DFT results

At the G0W0@r²SCAN, before the exciton level, F5 I1 Sc2 (Cmmm, orthorhombic) shows a computed G₀W₀ quasiparticle gap (excitonic effects neglected) of 5.48 eV.
According to r2SCAN, Cu3 O12 Ta4(110) (C2/m, monoclinic) has an E_surf of 0.7 J/m^2.
According to r2SCAN, Hg1 P8 Zn3 (Pc, monoclinic) has a theoretical density of 4.37 g/cm³, an E_hull (compound itself excluded from the hull) of 2 meV/atom and a cohesive energy of 2.92 eV per atom.
According to r2SCAN, Fe1 Ni15 Zn4 (P-1, triclinic) (remark: the magnetic order is undecided) has a largest site-resolved magnetic moment of 2.99 μB, a magnetization of 0.65 T, an abs(P(E_F)) of 68 % and an energy of the lowest non-ferromagnetic order relative to the ferromagnetic state of 2 meV per magnetic atom.
According to r²SCAN+U, FeTi3O8 (Immm) has an atomic volume of 10 Å3/atom.
At the r2SCAN level, Al1 Bi1 Ru3 Ti3 (I-4m2, tetragonal) shows an atomic volume of 18 Å3/atom.
According to r2SCAN, K1 O3 Zr4 (R-3m, rhombohedral) has an atomic volume of 16 Å3/atom.
At the r2SCAN level, Al5 Au16 Be10 Cu4 Ir10 (I4/m, tetragonal) shows a ΔH_f of -0.4 eV per atom.
At the r2SCAN level, MgAl2O4 spinel (Fd-3m) shows a ΔH_f of -3.3 eV per atom. Experimentally, it has a formation enthalpy of -2300.3 kJ/mol, or -3.4059 eV/atom (spinel, 298 K, assessed for consistency with phase equilibria).
At the r²SCAN+rVV10 level, In2 Li1 Sb1 Te2(001) (I-4m2, tetragonal) (against: TiO2) shows a semilocal IP of 4.53 eV and an E_vac − E_CBM (semilocal DFT) of 3.73 eV.
According to HSE06, H1 Mg1 P1 (C2, monoclinic) has a computed band gap of 2.9 eV.
According to HSE06, B1 Ge11 Mn11 O36 Sc1 (P1, triclinic) has a theoretical density of 4.74 g/cm³ and an E_hull (compound itself excluded from the hull) of 18 meV/atom.
At the r²SCAN+rVV10 level, In7Te10 (R32) shows a shear modulus μ of 12 GPa and a modulus of elasticity in tension of 30 GPa.
According to HSE06, Ga1 I1 O6 Zn1 (P4_2nm, tetragonal) has a computed band gap of 2.6 eV.
At the r2SCAN level, an interstitial hydrogen atom in Ga3 Ni3 Si4 (Im-3m, cubic) shows a single-atom hydrogen binding energy in the host of -1.15 eV, a ΔV on adding one H atom of 7.1 Å³ and a change in total magnetization of the cell upon insertion of one H atom of 0.00 μB.
At the r2SCAN level, Ag2CdSiS4 (P21) shows a magnetic moment of 0.0 Bohr magnetons per atom.